Simulation summary

HfSeH2 (space group R-3m)
functional: rVV10
formation energy from the elements: -0.71 eV/atom

Hg6CdSeTeS5 (space group Cm)
functional: LDA
remark: doubtful: it includes the strain energy of another functional's geometry
formation energy from the elements: -0.28 eV/atom

Co4Rh2Ni5 (space group P1)
functional: PBEsol
formation energy from the elements: 0.03 eV/atom

ordered ZnS0.5Te0.5 (space group I-42d)
functional: HSE06
formation energy from the elements: -0.74 eV/atom

IrPdV14 (space group Pm-3m)
functional: optB88-vdW
remark: doubtful: it includes the strain energy of another functional's geometry
formation energy from the elements: -0.17 eV/atom

Y4Au4Si3Ge (space group Cm)
functional: PBEsol
formation energy from the elements: -0.90 eV/atom

NaCNS (space group Pnma)
functional: LDA
remark: doubtful: it includes the strain energy of another functional's geometry
formation energy from the elements: -0.40 eV/atom
measured: formation enthalpy -39.94 kcal/mol (298 K)

Sn5Cr6NbGe (space group P-6m2)
functional: r2SCAN
formation energy from the elements: 0.35 eV/atom